Computed values

| Compound | Space group | Case | Method | Remark | Result |
|---|---|---|---|---|---|
| Cu2CdSiO4 | Pmn21, no. 31 | - | r2SCAN meta-GGA | - | volume 11.9 Å³/atom |
| Pt3TeS4Se | R3, no. 146 | nanosheet, 1 layer | DFT-LDA | doubtful | electron affinity 4.21 eV |
| In2Ga2Al3N7 | Cm | neutral Ga-on-Al antisite (site 1 of 3), 28-atom cell | M05 | - | theoretical widest gap near the Fermi level 3.368 eV; theoretical gap between filled and empty levels 3.368 eV |
| Mg8Ag6AlGa | I4/mmm, no. 139 | - | SevenNet-l3i5 (machine-learned potential) | - | energy of formation -0.19 eV/atom |
| Zr3Se4Te2 | C2/m | - | DFT-LDA | - | density of states within about 0.2 eV of the Fermi level 0.169 states/eV per atom |
| IrAgCu2Al4 | P3m1 | neutral O interstitial, 32-atom cell | r2SCAN meta-GGA | - | largest shift of a host atom 1.978 Å |
| CoNiCu (100) surface | P4/nmm, no. 129 | 6.2 Å film | HSE06 hybrid DFT | - | theoretical band gap 0.00 eV |
| Nb2BGe | P63/mmc, no. 194 | neutral germanium-on-boron antisite (GeB), 32-atom cell | SCAN | doubtful | density of states within about 0.4 eV of the Fermi level 0.438 states/eV per atom |